{"compound": "Zn5Cd2STe6", "space_group": "R3m", "system": "Ga substituting for Zn (site 2 of 5), with 6.67% gallium", "method": "PBE", "remark": "doubtful: the moment doesn't fit the electron count, so bands are partly filled on this k-mesh", "total spin moment per cell [Bohr magnetons]": 0.847, "max. atomic spin moment m_s [Bohr magnetons]": 0.183}
{"compound": "Th2SiGe", "system": "(010)-oriented film, around 12 Å in thickness, indices relative to the ordered structure's axes, outermost Th exchanged for Lu", "method": "PBEsol", "mean NN distance [Å]": 2.829, "vertical height h between the lowest and highest atoms [Å]": 10.14, "d_NN between a substituted site and the rest of the film [Å]": 2.798}
{"compound": "Ga2AlAs2Sb", "space_group": "P3m1", "system": "(11-20) surface, 8.4 Å film", "method": "PBE", "calculated electronic band gap [eV]": 1.0}
{"compound": "Cs2ClI", "space_group": "P4/mmm", "method": "PBEsol", "mean atomic volume [Å³/atom]": 49}
{"compound": "RuAsP", "space_group": "Pmn2_1", "method": "LDA", "calculated E_g^dir [eV]": 0.833}
{"compound": "InNa3", "space_group": "I4/mmm", "system": "neutral In vacancy defect, 32-atom supercell, Na-rich conditions", "method": "PBEsol", "remark": "doubtful", "formation enthalpy [eV]": 0.3}
{"compound": "SnCuAgSe3", "space_group": "Cm", "method": "PBEsol", "remark": "doubtful", "average DOS within approximately ±0.2 eV of the Fermi level [states/eV per atom]": 0.092}
{"compound": "SnGeSi4", "space_group": "Cm", "method": "PET-OMAD-S (machine-learned potential)", "incompressibility [GPa]": 73}
{"compound": "AlScN2", "space_group": "R-3m", "method": "PBEsol", "unit cell dimension a [Å]": 3.033, "unit cell dimension c [Å]": 14.70, "density [g/cm3]": 4.253, "mean NN distance [Å]": 2.111, "minimum interatomic distance [Å]": 2.084}
{"compound": "IrTaO4", "space_group": "Pmn2_1", "system": "Ti substituting for Ta, 1-in-4 replacement", "method": "PBE", "average DOS within approximately ±0.4 eV of the Fermi level [states/eV per atom]": 0.370}
{"compound": "ZnMgO2", "space_group": "P3m1", "method": "RPBE", "mean atomic volume [Å³/atom]": 13}
{"compound": "WC-type niobium nitride", "system": "O substituting for N, +1.5% (0001) epitaxial strain, dopant fraction 1/18", "method": "PBE", "average DOS within approximately ±0.4 eV of the Fermi level [states/eV per atom]": 0.106}